At the r2SCAN+rVV10 level, Al-substituted polar orthorhombic HfO2 with Al on 12.5% of cation sites and 3.12% of the O sites vacant to compensate it ((001) layer strained biaxially by -2%, random alloy modelled by a single Hf28Al4O62 SQS, no domain walls, long axis as 1 and polarization direction as 3, fluorite taken as the nonpolar reference) (remark: not checked against measurements; a more distorted form of the stress-free polar phase is lower) shows an elastic constant C44 of 88 GPa, an elastic constant C55 of 55 GPa and an elastic constant C66 of 121 GPa.

According to HSE06, a C interstitial defect in zincblende Ge0.5Si0.5 (F-43m) (Δμi = 0 for all elements, relative to the elemental phases) (remark: a lower state may be missing; not checked against measurements) has a formation energy with Fermi level in mid gap of 4.17 eV, a most stable charge with Fermi level in mid gap of 0.00 e, a formation energy with Fermi level at valence band top (charge +1) of 3.87 eV, a formation energy with Fermi level at valence band top (charge 0) of 4.17 eV and a formation energy with Fermi level at valence band top (charge -1) of 5.08 eV.

According to ωB97M-V/SMD//B3LYP-D4, the attack of HF2⁻ on Si(OH)3-OHf(OH)3 (a cluster representing hafnium silicate) that breaks the Si–O bond in water (plus 3 explicit H2O, etchant conc. 1 M, proceeding associatively) (remark: this method missed its lab check; includes the metal's uptake of water; the metal may hold too few waters; forms with a further bridge, which can be much lower, were left out) has an electronic energy of the reactant complex relative to the separated reactants of -154.3 kJ/mol, an electronic energy of the first transition state relative to the separated reactants (Si-F forms and H transfer) of -92.1 kJ/mol, an electronic energy of the intermediate relative to the separated reactants (adduct) of -129.6 kJ/mol, an electronic energy of the second transition state relative to the separated reactants (Si-O breaks) of -120.8 kJ/mol and an electronic energy of the product complex relative to the separated reactants of -161.2 kJ/mol.

At the RPBE//rev-vdW-DF2 level, the formation of Ir(PF3)4* and H2* from IrH(PF3)4* and H* on the Si-terminated (011) facet of IrSi (unit cell with b < a < c) shows an activation barrier from the separately adsorbed reactants of 0.95 eV.

At the r2SCAN+rVV10//rev-vdW-DF2 level, Hacac adsorbed on Al/Co-terminated CoAl(110) (Hacac: acetylacetone (enol)) (remark: the same calculation in rev-vdW-DF2 missed its lab check on binding energies; the slab's lower magnetic state isn't used) shows a harmonic free energy of adsorption at 10 Pa (200 °C) of -0.36 eV, a harmonic free energy of adsorption at 10 Pa (300 °C) of -0.04 eV and a harmonic free energy of adsorption at 10 Pa (400 °C) of 0.27 eV.

At the PBEsol level, polar o-Hf0.5Zr0.5O2 co-doped on the cation sublattice with In (12.5%) and Nb (12.5%) (zero external stress, random alloy modelled by one Hf12Zr12In4Nb4O64 SQS) (remark: not checked against measurements) shows a Hill bulk modulus of 187 GPa and a Hill shear modulus of 98 GPa.

According to rev-vdW-DF2, N on Se's site in free-standing monolayer GaSe (remark: a lower bound, as the guest's own compounds aren't counted; not checked against measurements) has a formation energy when neutral (Ga-rich, with N from N2 gas) of 1.01 eV and a formation energy when neutral (Se-rich, with N from N2 gas) of 2.07 eV.

According to LDA, Zn/Ti co-substituted wurtzite GaN with cation-site fractions of 16.7% Zn and 16.7% Ti (0 GPa, one Ga32Zn8Ti8N48 quasirandom supercell, spatially uniform +P to −P switching through P6_3/mmc) (remark: not checked against measurements) has a switching barrier of 294.1 meV per formula unit, an energy of the reversed state relative to the start, with the dopants left in place of -0.7 meV per formula unit and a spontaneous polarization (half the charge switched along c) of 132.6 μC/cm².

According to HSE06 on r2SCAN geometries, an O atom (bonded to 2 In, 1 Ga and 1 Zn; 2.51 Å from the defect) at interstitial H (charge -1; as H on metal; nearest metals In at 1.9 Å, In at 2.1 Å, In at 2.8 Å, In at 2.8 Å and Zn at 2.9 Å) in InGaZnO4 (amorphous, low density, 4.75 g/cm³) (remark: such values missed their lab check; a learned potential made the glass; the structure isn't a minimum in HSE06; usually not the lowest form at this charge) has a quadrupole coupling C_Q of ¹⁷O of 3.06 MHz.

According to PBE0-D3(BJ)/SMD//B3LYP-D4 with no outer waters, the aqueous complexation of [Ni(H2O)6]²⁺ by C3H10N2 yielding [Ni(C3H10N2)(H2O)4]²⁺ + 2 H2O (ligand, in any protonation state: 1,3-diaminopropane) (remark: the same calculation in ωB97M-V/SMD missed its lab check; the method's mean absolute error on like measurements is 8.8 log units) has a log10 of the binding constant at 25 °C of 15.0.

At the r2SCAN ΔSCF on r2SCAN+rVV10 geometries level, a surface Mo atom (bonded to 14 Mo; 2.1 Å below the surface's top heavy atom; one of 16 alike) of bare Mo(110) shows a core-level Mo 3d5/2 binding energy (from the Fermi level, calibrated to one measured line) of 228.03 eV, a core-level Mo 3d5/2 binding-energy shift (relative to the substrate's own line) of 0.14 eV, an initial-state part of the Mo 3d5/2 shift (relative to the substrate's own line) of 0.07 eV and a final-state (screening) part of the Mo 3d5/2 shift (relative to the substrate's own line) of 0.07 eV.

According to r2SCAN+rVV10, an antiparallel bilayer of ZrSe2 with its upper layer shifted 1/6 of the cell's long diagonal from AbC CbA stacking (under a vertical pressure of 4 GPa, sites lettered from the bottom, anions in capitals, AbC AcB is at 1/3) (remark: not checked against measurements) has an energy (enthalpy) relative to AbC AcB stacking of 121.74 meV per unit cell, an interlayer spacing between the facing atomic planes of 3.030 Å and an electrostatic potential step (vacuum above minus below) of 26.0 mV.

At the r2SCAN-D4/SMD//B3LYP-D4 level, the aqueous oxidation of the Ge-Ge bond of Ge(GeH3)F2-GeH3 (a cluster model of germanium) by HO2⁻ (3 further explicit waters, etchant at 1 mol/L, multistep oxidation) (remark: this method missed its lab check) shows a Gibbs energy of the reactant complex relative to the separated reactants (25 °C) of 11.5 kJ/mol, a Gibbs energy of the intermediate relative to the separated reactants (adduct, 25 °C) of -27.7 kJ/mol, a Gibbs energy of the second transition state relative to the separated reactants (Ge-O forms, Ge-Ge breaks, O-O breaks and H transfer, 25 °C) of 1.4 kJ/mol and a Gibbs energy of the product complex relative to the separated reactants (25 °C) of -411.7 kJ/mol.

According to r2SCAN, fcc Cu(110) with 8.3 × 10¹⁴ O atoms/cm², randomly deposited and annealed (mean of 2 realizations, slab cross-section 108 Å²) has a mean Cu-O bond length between added atoms and the substrate of 1.91 Å.

According to r2SCAN ΔSCF, a Ga atom (neighbours O at 1.83, 1.86 and 1.88 Å; H at 1.57 Å; nearest metal In at 3.05 Å; 1.57 Å from the defect) at an O vacancy holding one H (charge -1; as H on metal; the missing O was bonded to 1 In, 1 Ga and 1 Zn; nearest metals In at 1.7 Å, In at 2.0 Å, In at 2.3 Å, Zn at 2.3 Å and Zn at 3.7 Å) in amorphous In-Ga-Zn oxide (In:Ga:Zn = 5:1:6) (remark: not checked against measurements; a learned potential made the glass; the structure isn't a minimum in HSE06; metals trap two of the electrons, and in HSE06 such forms are almost never as stable as charge +1; without the cell's charged background, about 0.2 eV higher per unit of positive charge) has a core-level Ga 2p binding-energy shift (relative to its element's mean in the defect-free film) of 0.00 eV.

At the r2SCAN+rVV10 level, Be/Ti co-substituted wurtzite AlN with cation-site fractions of 12.5% Be and 12.5% Ti (zero stress, single Al36Be6Ti6N48 SQS, monodomain state) (remark: not checked against measurements) shows a piezoelectric constant e33 of 2.16 C/m², a piezoelectric constant e31 of -0.57 C/m², a piezoelectric constant e15 of -0.18 C/m² and a piezoelectric constant e31,f of a clamped film of -1.50 C/m².